First-principles data

Crystal; Symmetry; Case; Functional; Remark; Result
HfCo2B2; I4/mmm; -; DFT (r2SCAN); -; compression modulus 262 GPa
LaBi5Sb2S12; P21/m; -; r2SCAN+rVV10; -; net magnetization 0.00 Bohr magnetons per atom
CsNbTe3; P63/mmc; -; r2SCAN+rVV10; -; "shear modulus G 11 GPa; tensile modulus 28 GPa"
ScSi; Pnma; elements: metals; DFT (r2SCAN); -; formation energy E_f of the most favorable swap defect between two different elements 4.71 eV
Al3SbTe6; P-31c; -; hybrid DFT (HSE06); -; theoretical band-gap energy 2.26 eV
LiAgScInO4; P21/m; -; DFT (r2SCAN); -; "D_calc 5.69 g/cm3; ΔE vs. competing phases 54 meV atom⁻¹; cohesive energy 4.97 eV atom⁻¹"
Hf2TiO6; P212121; -; hybrid DFT (HSE06); -; "theoretical smallest valence-to-conduction band separation at the same k-point 5.22 eV; D_calc 8.30 g/cm3; ΔE vs. competing phases 76 meV atom⁻¹"
PbBi2O4; C2; -; optB86b-vdW; -; net magnetization 0.00 Bohr magnetons per atom
ordered Mg0.7Cd0.3O; P4/mmm; -; hybrid DFT (HSE06); -; "theoretical smallest valence-to-conduction band separation at the same k-point 2.43 eV; theoretical band-gap energy (incl. SOC) 1.51 eV"
Ag2VO2(PO4); C2/m; -; hybrid DFT (HSE06); -; "theoretical smallest valence-to-conduction band separation at the same k-point 3.54 eV; D_calc 5.17 g/cm3; ΔE vs. competing phases 2 meV atom⁻¹"
BaMg6Al6Ti2O20; R-3; gap: HSE06, wavelength: 589, thickness: 500; r2SCAN+U with independent particles and HSE06's gap, where absorption reaches 1 per μm; by direct transitions alone, 0.07 eV above the indirect gap; E(α = 1 μm⁻¹) 5.50 eV
AlGeTe; P63mc; -; hybrid DFT (HSE06); -; "theoretical smallest valence-to-conduction band separation at the same k-point 1.10 eV; theoretical band-gap energy (incl. SOC) 1.04 eV"